Computed values

Formula & Space group & Method & Average imaginary part of the interband relative permittivity (800–2500 nm) \\
\hline
lanthanum rhodium germanide La$_2$RhGe & #38 & DFT-r2SCAN & 34 \\